Simulation summary

tetragonal Sn4GeSe5(1 1 0) (space group I4, tetragonal), 13.1 Å film
functional: LDA
EA: 4.02 eV